Calculated properties

O_i near the a-Hf0.5Zr0.5O2/a-SiO2 interface, amorphous Hf0.5Zr0.5O2 layer, 5.8 Å away from interface 2, bonded to 2 oxygen when the charge is +2, and to 1 hafnium and 2 zirconium when it is -2 | HSE06 (remark: one site in one model; its depth differs with its charge; this method missed its lab check) | effective U for charge state +1: -0.52 eV | effective U for charge state 0: 1.57 eV
bare Ir(111), O atom (in CH2O; bonded to C, and to 2 Ir of the surface) of the adsorbed product of the step OMe* → H2C=O* + H* (earlier: OMe is adsorbed alone), coverage 0.98 per nm² | PBEsol ΔSCF on r²SCAN+rVV10 geometries (remark: the product may have lower forms) | binding energy of the O 1s photoemission line (zero at the Fermi level, calibrated using one measured line): 530.78 eV
bilayer of GaSe-type GaInSe2 (Se-Ga-In-Se from the bottom) on SnSe2 in AbC AbbA stacking, stacking order: bottom → top, anions: uppercase, in-plane lattices: strained to match | rev-vdW-DF2 (remark: not checked against measurements) | dipole potential step (upper vacuum relative to lower vacuum): -103.9 mV | wavenumber of the rigid-layer shear mode: 16.3 cm^-1 | interlayer breathing mode frequency in the rigid-layer approximation: 24.8 cm^-1
amorphous mixed oxide of indium, gallium and zinc in the atomic proportions 4:1:1, O atom (bonded to 2 Ga and 1 Zn; 3.08 Å from the defect) at an O vacancy holding one H (charge -1; as H on metal; the missing O was bonded to 1 In and 2 Ga; nearest metals Ga at 1.6 Å, In at 1.7 Å, Ga at 2.1 Å, In at 3.5 Å and In at 3.6 Å) | r2SCAN (remark: not checked against measurements; a learned potential made the glass; it may ionize in a larger cell; metals trap two of the electrons, and in HSE06 such forms are almost never as stable as charge +1; without the cell's charged background, about 0.2 eV higher per unit of positive charge; with the core hole its sign may differ) | initial-state O 1s core-level binding energy shift relative to the O average in the defect-free film: 0.09 eV | O 1s binding energy shift without final-state effects, relative to the same atom in the absence of the defect: -0.18 eV